Calculated properties

Al2Ga3ScP6 (No. 21) | r2SCAN | calculated VBM–CBM gap: 1.72 eV